Compound	System	Functional	Remark	Result
antipolar orthorhombic (Pbca) Hf0.5Zr0.5O2 with Ba on 6.25% of the cation sites and Nb on 12.5% of the cation sites	stress-free, one quasi-random Hf13Zr13Nb4Ba2O64 cell	GGA-PBEsol	not checked against measurements	calculated VBM–CBM gap (counting any defect levels) 2.44 eV
AgScP2Se6 (monolayer, CuInP2S6-type)	P↑, relaxed from a polar initial configuration	GGA-PBEsol	not checked against measurements; it has no polar well	calculated VBM–CBM gap 1.55 eV
layered hexagonal (held flat) AlN with Zn on 16.7% of the cation sites and Zr on 16.7% of the cation sites	clamped to the wurtzite phase's (0001) plane at 0% biaxial strain, one quasi-random Al32Zn8Zr8N48 cell	HSE06 on r2SCAN+rVV10 geometries	this method missed its lab check	calculated VBM–CBM gap (counting any defect levels) 1.91 eV
layered hexagonal (held flat) Zn0.67Mg0.33O with Ga on 4.17% of the cation sites and compensating vacancies on 2.08% of the cation sites	stress-free, one quasi-random Zn29Mg16Ga2O48 cell	LDA	the same calculation in HSE06 missed its lab check	calculated VBM–CBM gap (counting any defect levels) 1.40 eV
tetragonal (P42/nmc) HfO2 with La on 6.25% of the cation sites and W on 3.12% of the cation sites	stress-free, one quasi-random Hf29La2WO64 cell	HSE	not checked against measurements; the tetragonal cell is distorted, and is tetragonal only on average	calculated VBM–CBM gap (counting any defect levels) 4.54 eV
monoclinic (P21/c) ZrO2 with Tm on 6.25% of the cation sites and compensating vacancies on 1.56% of the O sites	stress-free, one quasi-random Zr30Tm2O63 cell	HSE	not checked against measurements; 4f levels left out	calculated VBM–CBM gap (counting any defect levels) 5.07 eV
an α-In2Se3-type monolayer of GaInS3 (S-Ga-S-In-S from the bottom)	the polar form is the one with its fourfold metal below, in the reversed form with its fourfold metal above, on the polar form's lattice	LDA	not checked against measurements	calculated VBM–CBM gap 1.57 eV
non-polar orthorhombic HfO2 (space group Pbcn) doped with 6.25 cat.% Y and charge-balanced by oxygen vacancies on 1.56% of oxygen sites	on a (001) polar-phase template at -3% epitaxial strain, in its own energetically favored orientation, one Hf30Y2O63 quasirandom configuration	HSE06 on r2SCAN+rVV10 geometries	not checked against measurements	calculated VBM–CBM gap (counting any defect levels) 4.88 eV
wurtzite ZnO doped with Y (8.33% of cation sites), charge-compensated by cation vacancies (4.17% of cation sites)	zero external stress, random alloy modelled by one Zn42Y4O48 SQS	HSE06 on r2SCAN+rVV10 geometries	this method missed its lab check	calculated VBM–CBM gap (counting any defect levels) 2.65 eV
wurtzite GaN with Be on 4.17% of the cation sites and Hf on 4.17% of the cation sites	stress-free, one quasi-random Ga44Be2Hf2N48 cell, lowest unconstrained path found for polarization reversal in 48 formula units	HSE06 on r2SCAN+rVV10 geometries	-	calculated VBM–CBM gap (at the transition state) 3.12 eV
bilayer of GaSe-type GaInS2 (S-Ga-In-S from the bottom) on SnSe2 in AbC BccB stacking	registry given bottom first, anions in caps, strained to a shared lattice constant a	HSE06 on r2SCAN+rVV10 geometries	not checked against measurements	calculated VBM–CBM gap 1.39 eV
layered hexagonal (held flat) GaN with Ca on 18.8% of the cation sites and compensating vacancies on 6.25% of the N sites	stress-free, one quasi-random Ga39Ca9N45 cell	r²SCAN	the same calculation in HSE06 missed its lab check	calculated VBM–CBM gap (counting any defect levels) 0.70 eV
Zn,Mo co-doped antipolar orthorhombic Pbca ZrO2 with 3.12% Zn and 3.12% Mo on the cation sites	zero external stress, random alloy modelled by one Zr30ZnMoO64 SQS	r2SCAN+rVV10	not checked against measurements	calculated VBM–CBM gap (counting any defect levels) 2.07 eV
CuLaP2S6 (monolayer, CuInP2S6-type)	dipole-down state, relaxation started from a polar geometry	LDA	not checked against measurements; another form is lower than the polar one	calculated VBM–CBM gap 1.97 eV
lithium and vanadium co-doped AlN, hexagonal BN-like polymorph with planarity enforced, 8.33% and 8.33% of cation sites respectively	zero external stress, random alloy modelled by one Al40Li4V4N48 SQS	r2SCAN+rVV10	the same calculation in HSE06 missed its lab check	calculated VBM–CBM gap (counting any defect levels) 0.16 eV
calcium and hafnium co-doped GaN, hexagonal BN-like polymorph with planarity enforced, 8.33% and 8.33% of cation sites respectively	epitaxially strained to the (0001) plane of the wurtzite phase at -2% biaxial strain, single Ga40Ca4Hf4N48 SQS	HSE06 on r2SCAN+rVV10 geometries	this method missed its lab check	calculated VBM–CBM gap (counting any defect levels) 2.81 eV
a (001) superlattice of perovskite SrTiO3 and SrHfO3	3 and 1 cation planes in turn, stress-free, space group Pc	DD-PBE0 on r2SCAN+rVV10 geometries	not checked against measurements; its symmetry isn't settled	calculated VBM–CBM gap 3.83 eV
wurtzite ZnO doped with Ge (2.08% of cation sites), charge-compensated by cation vacancies (2.08% of cation sites)	zero external stress, random alloy modelled by one Zn46GeO48 SQS	HSE	this method missed its lab check	calculated VBM–CBM gap (counting any defect levels) 2.36 eV
vacancy-compensated Y-doped ZrO2 in the antipolar Pbca structure, 12.5% Y on cation sites, 3.12% V_O on O sites	on a (111) polar-phase template at -2% epitaxial strain, in its own energetically favored orientation, one Zr28Y4O62 quasirandom configuration	r2SCAN+rVV10	not checked against measurements	calculated VBM–CBM gap (counting any defect levels) 4.23 eV
ZrO2, orthorhombic Pbca, antipolar, V_O site fraction 3.12%, uncompensated	pseudomorphic to the polar phase's (001) plane biaxially strained by +2%, adopting its own minimum-energy orientation, Zr32O62 cell	r2SCAN+rVV10	not checked against measurements	calculated VBM–CBM gap (counting any defect levels) 1.22 eV
α-PbO2-type TiO2 supercell of 12 formula units with 4 Ti replaced by Zn and another 8 by Sb	lowest in energy of the arrangements tried, relaxed to σij = 0, P-1 space group	HSE06 on r2SCAN+rVV10 geometries	not checked against measurements; the α-PbO2-type cell's phonons weren't tested	calculated VBM–CBM gap 2.38 eV
calcium and hafnium co-doped Al0.67Sc0.33N, hexagonal BN-like polymorph with planarity enforced, 4.17% and 4.17% of cation sites respectively	zero external stress, random alloy modelled by one Al28Sc16Hf2Ca2N48 SQS	LDA	the same calculation in HSE06 missed its lab check	calculated VBM–CBM gap (counting any defect levels) 1.23 eV
Be-Ti co-doped wurtzite AlN with 4.17% Be and 4.17% Ti on the cation sites	zero external stress, random alloy modelled by one Al44Be2Ti2N48 SQS	HSE06 on r2SCAN+rVV10 geometries	this method missed its lab check	calculated VBM–CBM gap (counting any defect levels) 4.41 eV
ZnO with 8.33% cation-site Be doping in the layered-hexagonal (h-BN-type) phase, layers held planar	epitaxially strained to the (0001) plane of the wurtzite phase at -2% biaxial strain, single Zn44Be4O48 SQS	GGA-PBEsol	the same calculation in HSE06 missed its lab check	calculated VBM–CBM gap (counting any defect levels) 1.06 eV